{"compound": "the reaction Hf(N(CH3)2)(Cp)* → Hf(Cp)* + N(CH3)2* on Hf/N-terminated HfN(100)", "method": "r²SCAN+rVV10//rev-vdW-DF2", "remark": "this method puts whole depositions too far uphill", "energy of reaction with all species adsorbed separately [eV]": 1.08}
{"compound": "hydroxyl-covered (0001) face of hexagonal La2O3 with an areal density of 10.0 OH nm⁻²", "system": "reaction O-H* + AlMe3 → O-AlMe2* + CH4 (first ligand exchange), lateral cell area of 1.20 nm²", "method": "RPBE//r²SCAN+rVV10", "remark": "not checked against measurements; other bonds change too", "reaction energy ΔE, separated reactants → separated products [eV]": -2.43, "reaction energy to the adsorbed product state, referenced to the separated reactants, before desorption [eV]": -2.25, "desorption energy of the gas-phase product [eV]": -0.18}
{"compound": "hydrogenated amorphous Si network (H12Si108) in which 10% of the atoms are H", "system": "reaction Si-H + HBr → Si-Br + H2 of one molecule with one Si-H bond, scissile Si–H bond of 1.49 Å, picked for low TS energy, attacked Si bound to H at 1.49 Å and Si at 2.32, 2.32, 2.35 Å, leaving H bound to 1 Si", "method": "r²SCAN+rVV10", "remark": "this method missed its lab check on reaction energies; a learned potential made the glass; some cells of the glass have a lower form", "ΔE_rxn (vs. free molecule + empty glass, by-product removed to the gas phase, negative = favourable) [eV]": -0.42}
{"compound": "splitting of the adsorbed amidinate complex Al(N(CH3)2)(Me-amd) into Al(Me-amd) and N(CH3)2 adsorbates on RuAl(110) terminated by aluminum and ruthenium", "system": "Me-amd: N,N'-dimethylacetamidinate", "method": "r²SCAN+rVV10//rev-vdW-DF2", "remark": "this method puts whole depositions too far uphill; the slab's lower magnetic state isn't used", "energy of reaction with all species adsorbed separately [eV]": 0.49}
{"compound": "CH3CNCH2* → CH3CNCH* + H* on Co/Si-terminated CoSi2(110)", "method": "r²SCAN+rVV10//rev-vdW-DF2", "remark": "not checked against measurements", "energy of reaction with all species adsorbed separately [eV]": 0.16}
{"compound": "β-Si3N4(0001) slab covered with 6.0 F/nm² and 6.0 NH/nm²", "system": "etch step (*N)2SiF2 + CHF3(g) → (*N)SiF3 + *N(CHF2) (CHF3 breaking the Si-N back bond; once the site has reacted with 1 HF; the site also has a dative bond to *NH2), 1.50 nm² slab model", "method": "HSE06-D3(BJ)//r²SCAN+rVV10", "remark": "not checked against measurements; other bonds change too", "net energy change from non-interacting reactants to product at the preferred site among those tested [eV]": 0.30}
{"compound": "bare monoclinic ZrO2(-111)", "system": "etch step *OH + *OH → *O + H2O(g) (H2O forming from OH and a neighbouring OH; once the site has reacted with 2 HF), 1.33 nm² cell", "method": "HSE06-D3(BJ)//r²SCAN+rVV10", "remark": "not checked against measurements; other bonds change too; the initial surface may have a lower form", "ΔE to separated products, best site found [eV]": 1.47}
{"compound": "F-terminated Si(100)-(2×1) (one F per dimer atom)", "system": "etch step (*Si)2(*SiF)SiF → the surface without it + SiF2(g) (SiF2 leaving, with its neighbour's F; doped with P; P in place of a subsurface Si, two bonds from the site), 1.18 nm² slab model", "method": "rev-vdW-DF2//r²SCAN+rVV10", "remark": "not checked against measurements; a state is metallic, and so sensitive to the k-mesh", "reaction energy (to the separated products, at the best site found) [eV]": 3.61}
{"compound": "reaction Al(N(CH3)2)(dmap)* → Al(N(CH3)2)* + dmap* on Al-terminated NiAl(100)", "system": "dmap: 1-dimethylamino-2-propoxide", "method": "RPBE//rev-vdW-DF2", "remark": "this method puts whole depositions too far uphill", "energy of reaction with all species adsorbed separately [eV]": 0.01}
{"compound": "SiH4_ad + F_ad → SiH3_ad + HF_ad on HfSi(210) (Si-terminated, b < c < a)", "method": "RPBE//rev-vdW-DF2", "remark": "not checked against measurements", "energy of reaction with all species adsorbed separately [eV]": 1.37}
{"compound": "elementary step cyclo[CH2CH2CH2CH2CH]* → cyclo[CH2CH2CH2CHCH]* + H* on the Al/Cu-terminated θ-CuAl2(101) surface", "method": "RPBE//rev-vdW-DF2", "remark": "not checked against measurements", "energy of reaction with all species adsorbed separately [eV]": 0.40}
{"compound": "the reaction Ti(Cp)* + H* → Ti* + CpH* on Si/Ti-terminated Ti5Si3(0001)", "method": "r²SCAN+rVV10//rev-vdW-DF2", "remark": "this method puts whole depositions too far uphill; run without spin, with rev-vdW-DF2's change with spin added; the program warned about an electronic state", "energy of reaction with all species adsorbed separately [eV]": 2.07}
{"compound": "Si0.5Ge0.5(100)-(2×1):H (one H per dimer atom)", "system": "etch step (*Si)SiH3 → *SiH + SiH2(g) (SiH2 leaving; once the site has reacted with 2 H2), at the Si coordinated before reaction to three H (1.48, 1.49, 1.49 Å) and one Si (2.35 Å), the 1.48 Å and 2.35 Å bonds breaking, 1.22 nm² cell", "method": "HSE06-D3(BJ)//r²SCAN+rVV10 with a CCSD(T) cluster correction", "remark": "r2SCAN+rVV10 missed its lab check on desorption; may include the relief of strain in an etched pit; one random arrangement of the alloy", "reaction energy E_rxn with the separated products as the final state [eV]": 2.66}
{"compound": "Ge(110), with one H on each top Ge atom", "system": "etch step (*Ge)(*GeH)GeF2 → the surface without it + GeF2(g) (GeF2 leaving; once the site has reacted with 1 HF), 1.36 nm² cell", "method": "HSE06-D3(BJ)//r²SCAN+rVV10 with a ωB97M-V cluster correction", "remark": "r2SCAN+rVV10 missed its lab check on desorption", "reaction energy E_rxn with the separated products as the final state [eV]": 1.17, "desorption energy E_des of the volatile product [eV]": 0.41}
{"compound": "H-precovered InN(000-1)", "system": "reaction H* + H* → H2(g) (recombinative desorption) at two neighbouring top atoms (N-H and N-H), H on 3 of every 4 surface atoms, 1.30 nm² slab cell", "method": "HSE06-D3(BJ)//r²SCAN+rVV10", "remark": "not checked against measurements", "energy change of reaction, final state = separated products [eV]": 5.06}
{"compound": "β-Ga2O3(010), hydroxylated, terminal OH 5.8 nm⁻², bridging OH 5.8 nm⁻²", "system": "reaction O-GaEt2* + O3 → O-GaEt(CH2CH2-OOOH)* (oxidant's insertion; following O-H* + GaEt3 → O-GaEt2* + C2H6; the grafted Ga is bonded to one O and one OH of the surface), lateral cell area of 1.37 nm²", "method": "RPBE//r²SCAN+rVV10", "remark": "not checked against measurements", "E(product) − E(separated reactants) [eV]": -1.21, "product energy referenced to the separated reactants, at the energetically preferred site found [eV]": -1.55}
{"compound": "loss of one H atom from adsorbed CH3OH to the Mo(110) surface, leaving CH2OH* and H*, at an iodine precoverage of 6.2 atoms per nm²", "system": "lateral cell area: 1.12 nm²", "method": "optB88-vdW//rev-vdW-DF2", "remark": "not checked against measurements", "energy of reaction with all species adsorbed separately [eV]": 0.18}
{"compound": "Na2Si2O5 (amorphous)", "system": "reaction Na-O + H2 → Na-H + H-O of one molecule with one Na-O bond, at a representative 2.23 Å Na–O bond, with the attacked Na coordinated by 5 O, and the leaving O by 1 Si and 3 Na at 97°, 97° and 134° to that bond", "method": "r²SCAN+rVV10", "remark": "this method missed its lab check on reaction energies; a learned potential made the glass; other bonds change too; the search is unsure in glasses with a metal; the attacked bond doesn't fully break", "overall reaction energy from the free gas molecule and guest-free glass to the product (negative if downhill) [eV]": 1.62}
{"compound": "*NH3 → *NH2 + *H on C2H5*-precovered Ru(0001), 5.9 C2H5* nm⁻²", "system": "lateral cell area: 1.02 nm²", "method": "rev-vdW-DF2", "remark": "not checked against measurements", "energy of reaction with all species adsorbed separately [eV]": -0.12}
{"compound": "reaction AlH(N(CH3)3)* → Al(N(CH3)3)* + H* on Al-terminated D023-ZrAl3(110)", "method": "optB88-vdW//rev-vdW-DF2", "remark": "this method puts whole depositions too far uphill", "energy of reaction with all species adsorbed separately [eV]": 0.08}
{"compound": "CO* → C* + O* over Ni–Si-terminated NiSi(111) bearing 8.6 CO per nm²", "system": "lateral cell area: 1.16 nm²", "method": "optB88-vdW//rev-vdW-DF2", "remark": "not checked against measurements; the layer rearranges into a higher form than its reference, and a lower one may exist; the surface itself rearranges", "energy of reaction with all species adsorbed separately [eV]": -1.28}
{"compound": "decomposition of SiBrI3* into SiI3* and Br* over the Mo/Si-terminated (110) facet of MoSi2 in its tetragonal phase", "method": "RPBE//rev-vdW-DF2", "remark": "not checked against measurements", "energy of reaction with all species adsorbed separately [eV]": -0.70}
{"compound": "Ta(CH3O)3(NH2)* + H* → Ta(CH3O)2(NH2)* + CH3OH* on the N-terminated ε-TaN(10-11) surface", "method": "RPBE//rev-vdW-DF2", "remark": "this method puts whole depositions too far uphill", "energy of reaction with all species adsorbed separately [eV]": 1.30}
{"compound": "Al2SiO5 (amorphous)", "system": "reaction Al-O + HBr → Al-Br + H-O of one molecule with one Al-O bond, one reaction site selected for a low transition state, bond length 2.09 Å, 5 O on the attacked Al, 1 Si and 2 Al on the leaving O, angles to that bond at O of 92° and 132°", "method": "r²SCAN+rVV10", "remark": "this method missed its lab check on reaction energies; a learned potential made the glass; the search is unsure in glasses with a metal", "overall reaction energy from the free gas molecule and guest-free glass to the product (negative if downhill) [eV]": -0.31}